Formula, Case, Functional, Remark, "Al 2p CLS, screening part (ref. mean line inside defect-free a-Al2O3) [eV]"
amorphous Al2O3 on amorphous SiO2, Al atom (bonded to 1 H at 1.56 Å and 3 O at 1.72 to 1.83 Å; bonded to the added H; 0.5 Å into the amorphous SiO2 from the interface) at interstitial H (charge -1; 1.4 Å into the amorphous SiO2 from the interface) in a stack, PBEsol ΔSCF on HSE06 geometries, atoms' shifts narrowly missed their lab check; one small model of the interface; the frozen core made Al's shifts 12% off in test molecules; includes this model's interface dipole, 0.11